Crystal	Symmetry	Case	Functional	Remark	E_f [eV/atom]
MgAu3	#221	-	r²SCAN	-	-0.40
Mo2CoNiSi8	P2/m	-	PBE	-	-0.20
SbVS4	#187	FM spin arrangement	r²SCAN	doubtful: it includes the strain energy of another functional's geometry	-0.38
HfV	#187	-	AM05	doubtful: it includes the strain energy of another functional's geometry	0.40
Ga2Al2SbPAs2	#40	-	r²SCAN	-	-0.45
Ga4NPAs2	#111	-	PET-OMat-S (machine-learned potential)	-	-0.23
Mg2ZnCl6	#12	-	PBE+D3(BJ)	-	-1.72
BaPbW2O8	#82	-	LDA	-	-2.65
CaHg5	#216	-	PET-MAD-S 1.6 (machine-learned potential)	-	-0.14
NiAs-type FeTe	-	relaxed from Pnma	PBEsol	-	-0.02
BiSbTe3	#8	-	PBE+D3(BJ)	-	-0.12
Ba2BiTaO6	#123	-	MACE-MPA-0 (machine-learned potential)	-	-2.56
VSnS4	#12	-	LDA	doubtful	-0.67
InAl2BN4	#6	-	PBE	-	-0.60
MnLi3	#123	-	PET-OMat-S (machine-learned potential)	-	0.27
ScInN2	#129	-	AM05	doubtful: it includes the strain energy of another functional's geometry	-1.01